Calculated properties

TmPtIn (space group P-62m); r²SCAN; imaginary part of the dielectric constant due to interband transitions at 0.5 eV 36; imaginary part of the dielectric constant due to interband transitions at 0.75 eV 24; imaginary part of the dielectric constant due to interband transitions at 1 eV 24; imaginary part of the dielectric constant due to interband transitions at 1.25 eV 20; imaginary part of the dielectric constant due to interband transitions at 1.5 eV 20; imaginary part of the dielectric constant due to interband transitions at 2 eV 17
HoFeGe2 (space group P2_1/m); r²SCAN; bulk modulus B0 95 GPa
C15H30O4 (space group P1); r2SCAN+rVV10; C11 27.2 GPa; C12 8.0 GPa; C13 9.5 GPa; C22 25.3 GPa; C23 15.7 GPa; C33 25.7 GPa
SrZnUO5 (space group C2/c); r²SCAN; mh* normal to the bc plane 0.77 mₑ; hole effective mass along the b axis 1.8 mₑ; hole effective mass along the c axis 6.5 mₑ